Task: estimate the HSE06 result for a vacancy of N in wurtzite AlN (P63mc) (charge -2, spin 1/2, about Cs symmetry, nucleus: N with 4 Al at 1.87 to 2.02 Å, 2.02 Å from the atom with the most spin, mean of 2 alike).
Answer: isotropic ¹⁴N hyperfine coupling a 13.4 MHz, axial ¹⁴N hyperfine coupling b (A∥ = a + 2b) 1.13 MHz, net spin on the atom (in its Voronoi cell) 0.026 electrons, net s spin on the atom (in its PAW sphere) 0.004 electrons and net p spin on the atom (in its PAW sphere) 0.013 electrons

Task: estimate the RPBE//r2SCAN+rVV10 result for the etch step *AlBr + *Br → AlBr2(g) (the Al is an adatom, and takes Br from the terrace) on (110) RuAl with 4.0 Br nm⁻² on its terrace (1.00 nm² surface cell) (remark: not checked against measurements; its electronic state is in doubt; other bonds change too; r2SCAN+rVV10's magnetism here may be an artefact).
Answer: reaction energy (to the adsorbed products, before desorption) -0.04 eV

Task: estimate the r²SCAN result for an O atom (bonded to 1 Ga and 3 Zn; to 1 Ga and 2 Zn without the defect; 2.58 Å from the defect) at interstitial H (charge -1; as H on metal; nearest metals Zn at 1.6 Å, Zn at 1.7 Å, Ga at 2.7 Å, Zn at 3.1 Å and In at 3.1 Å) in low-density a-InGaZnO4 (ρ = 5.24 g/cm³) (remark: not checked against measurements; a learned potential made the glass; usually not the lowest form at this charge; without the cell's charged background, about 0.2 eV higher per unit of positive charge; with the core hole its sign may differ).
Answer: initial-state O 1s binding-energy shift (relative to its element's mean in the defect-free film) 0.12 eV and initial-state O 1s binding-energy shift (relative to the same atom without the defect) 0.20 eV

Q: What does HSE06 give for a boron interstitial in monoclinic HfO2 (#14) (total magnetization (μB): 1 for q = +2, 0 for q = +1, metastable minimum for q = +1) (remark: one charge is never the lowest (negative U); the host also self-traps holes; such energies were too low in their lab check)?
A: The vertical emission energy if radiative (hole capture at charge +1) is 2.10 eV and the vertical photoionization energy (hole release from charge +2) is 5.05 eV.